Computed values

| compound | symmetry | case | theory | result |
|---|---|---|---|---|
| CoNiSi$_{2}$ | P2$_{1}$ | - | GGA-PBE | lattice constant a 4.459 Å; b-axis length 4.466 Å; unit cell dimension c 4.468 Å; mass per unit volume 6.487 g cm⁻³; mean nearest-neighbor separation 2.338 Å; conventional-cell β 90.29 degrees |
| Ga2AlN3 | Immm | - | GGA-PBEsol | lattice constant a 2.947 Å; b-axis length 4.166 Å; unit cell dimension c 8.844 Å |
| MoSTe | Cm | - | rVV10 | lattice constant a 13.94 Å; b-axis length 3.406 Å; unit cell dimension c 10.13 Å |
| GaN (gallium(III) nitride) | Cmc2$_{1}$ | Sn substituting for Ga (SnGa), (11$\bar{2}$0)-oriented, in-plane biaxial strain of -1.2%, 1 of 16 sites doped | GGA-PBEsol | lattice constant a 3.262 Å; b-axis length 5.444 Å; unit cell dimension c 5.121 Å; mean dopant-site bond length (CN = 4) 2.080 Å; change in average atomic volume 1.696 % |